According to r²SCAN+rVV10, Bi3SbS6 (P21/m) has a shear modulus of 17 GPa and a Young's modulus of 44 GPa.